DFT-r2SCAN predicts that an added oxygen atom in amorphous Ni50Zr50 (mean over cells, at the most stable site) (remark: a most stable site has a host atom moved to another place, and a lower one may have been missed; a learned potential made the glass) has a distance from O to the nearest host atom of 2.20 Å and a coordination number of O of 5.3.